[SCAN] HfSnGeSiO8 (Cmm2), 1/1 superlattice: calculated Eg = 2.78 eV
[GGA-PBE] VWSi2C4 (P3m1), 2/2 superlattice: atomic volume = 11.4 A^3/atom